{"compound": "the reaction RhCl(CO)2* → Rh(CO)2* + Cl* on Rh(111) precovered with 7.9 CO per nm²", "system": "1.01 nm² cell", "method": "rev-vdW-DF2", "remark": "this method missed its lab check on clean surfaces' barriers; the barrier may be too high, as the path starts above the reactants' lowest state; the layer rearranges into a higher form than its reference, and a lower one may exist; any barrier to entering the layer is left out", "energy of the transition state relative to the gas-phase reactant [eV]": -1.76}
{"compound": "the reaction Ru(tmm)(CO)3* → Ru(CH2C(CH)CH2)(CO)3* + H* on Ru(0001) precovered with 7.5 H per nm²", "system": "1.59 nm² cell, tmm: trimethylenemethane", "method": "rev-vdW-DF2", "remark": "this method missed its lab check on clean surfaces' barriers", "energy of the transition state relative to the gas-phase reactant [eV]": -2.81, "energy of the transition state less that on the clean surface, both relative to the gas [eV]": 0.22}
{"compound": "the reaction HCHO* → HCO* + H* on Ir(111) precovered with 3.9 CH per nm²", "system": "1.03 nm² cell", "method": "r²SCAN+rVV10//rev-vdW-DF2", "remark": "the same calculation in rev-vdW-DF2 missed its lab check on clean surfaces' barriers; any barrier to entering the layer is left out; the saddle is mainly another motion than the bond's breaking", "energy of the transition state relative to the gas-phase reactant [eV]": -0.97}
{"compound": "HCOOH(ads) → COOH(ads) + H(ads) on Mo(110) at a F precoverage of 7.1 nm⁻²", "system": "surface cell area 1.12 nm²", "method": "rev-vdW-DF2", "remark": "this method missed its lab check on clean surfaces' barriers; the barrier may be too high, as the path starts above the reactants' lowest state; the layer rearranges into a higher form than its reference, and a lower one may exist; any barrier to entering the layer is left out", "energy of the transition state relative to the gas-phase reactant [eV]": -0.84}
{"compound": "formation of SiH3* and an adsorbed chlorine atom from SiH3Cl* on silicon-terminated C49-type TiSi2(021) (Miller indices for a < c < b)", "method": "RPBE//rev-vdW-DF2", "remark": "further bonds break past the saddle", "energy of the transition state relative to the gas-phase reactant [eV]": 0.40}